Simulation summary

r2SCAN gives BaAg2SiSe4 (I-42m) an E_form of -0.93 eV atom⁻¹.

As measured, SiC (cubic, beta, F-43m) has a formation enthalpy of -65.3 kJ/mol, or -0.338 eV/atom (298.15 K). HSE06 gives silicon carbide (SiC) (P63) an E_form of -0.19 eV atom⁻¹.